At the r²SCAN level, a (101)-oriented surface of double perovskite Ca₃TeO₆ shows an ionization potential of 4.94 eV.